Calculated properties

| Compound | Space group | Method | Result |
|---|---|---|---|
| CsPbFe₂Br₈ | #8 | r2SCAN+U+rVV10 | mean net atomic charge of Cs from Bader analysis 0.88 e; mean net atomic charge of Pb from Bader analysis 1.21 e; mean net atomic charge of Fe from Bader analysis 1.31 e; mean net atomic charge of Br from Bader analysis -0.59 e |
| CaAlIO₆ | #163 | DFT (r2SCAN) | mean net atomic charge of Ca from Bader analysis 1.69 e; mean net atomic charge of Al from Bader analysis 2.59 e; mean net atomic charge of I from Bader analysis 3.67 e; mean net atomic charge of O from Bader analysis -1.32 e |
| VSnSb | #70 | DFT (r2SCAN) | mean net atomic charge of V from Bader analysis 0.71 e; mean net atomic charge of Sn from Bader analysis -0.24 e; mean net atomic charge of Sb from Bader analysis -0.47 e |
| rock-salt caesium bromide | - | r2SCAN+rVV10 | mean net atomic charge of Cs from Bader analysis 0.83 e; mean net atomic charge of Br from Bader analysis -0.83 e |
| Sm₂Si₂O₇ (samarium pyrosilicate) | #14 | DFT (r2SCAN) | mean net atomic charge of Sm from Bader analysis 2.29 e; mean net atomic charge of Si from Bader analysis 3.31 e; mean net atomic charge of O from Bader analysis -1.60 e |
| empressite (AgTe) | - | r2SCAN+rVV10 | mean net atomic charge of Ag from Bader analysis 0.16 e; mean net atomic charge of Te from Bader analysis -0.16 e |
| Y₂ZrNi₉ | #166 | DFT (r2SCAN) | mean net atomic charge of Y from Bader analysis 1.51 e; mean net atomic charge of Zr from Bader analysis 1.66 e; mean net atomic charge of Ni from Bader analysis -0.52 e |
| K₃Lu(PO₄)₂ (potassium lutetium double phosphate) | #147 | DFT (r2SCAN) | mean net atomic charge of K from Bader analysis 0.87 e; mean net atomic charge of Lu from Bader analysis 2.30 e; mean net atomic charge of P from Bader analysis 3.87 e; mean net atomic charge of O from Bader analysis -1.58 e |
| Nb₂Br₈Cl | #2 | r2SCAN+rVV10 | mean net atomic charge of Nb from Bader analysis 2.06 e; mean net atomic charge of Br from Bader analysis -0.44 e; mean net atomic charge of Cl from Bader analysis -0.62 e |
| SrHf₂S₄ | #63 | DFT (r2SCAN) | mean net atomic charge of Sr from Bader analysis 1.53 e; mean net atomic charge of Hf from Bader analysis 1.99 e; mean net atomic charge of S from Bader analysis -1.38 e |
| C₁₇H₁₆BrNO | #4 | r2SCAN+rVV10 | mean net atomic charge of C from Bader analysis 0.08 e; mean net atomic charge of H from Bader analysis 0.08 e; mean net atomic charge of O from Bader analysis -1.21 e; mean net atomic charge of N from Bader analysis -1.24 e; mean net atomic charge of Br from Bader analysis -0.14 e |
| Ba₂SrCa₃Te₆ | #12 | r2SCAN+rVV10 | mean net atomic charge of Ba from Bader analysis 1.39 e; mean net atomic charge of Sr from Bader analysis 1.49 e; mean net atomic charge of Ca from Bader analysis 1.49 e; mean net atomic charge of Te from Bader analysis -1.45 e |
| Sr3TaAs4 | Pnma | r2SCAN+rVV10 | mean net atomic charge of Sr from Bader analysis 1.43 e; mean net atomic charge of Ta from Bader analysis 1.27 e; mean net atomic charge of As from Bader analysis -1.39 e |
| PtAu₂Sn₃ | #167 | DFT (r2SCAN) | mean net atomic charge of Pt from Bader analysis -0.92 e; mean net atomic charge of Au from Bader analysis -0.70 e; mean net atomic charge of Sn from Bader analysis 0.77 e |
| PbNb(PO4)2 | C2/m | DFT (r2SCAN) | mean net atomic charge of Pb from Bader analysis 1.59 e; mean net atomic charge of Nb from Bader analysis 2.62 e; mean net atomic charge of P from Bader analysis 3.88 e; mean net atomic charge of O from Bader analysis -1.50 e |
| CsAgRu₂O₈ | #148 | DFT (r2SCAN) | mean net atomic charge of Cs from Bader analysis 0.91 e; mean net atomic charge of Ag from Bader analysis 1.00 e; mean net atomic charge of Ru from Bader analysis 2.21 e; mean net atomic charge of O from Bader analysis -0.79 e |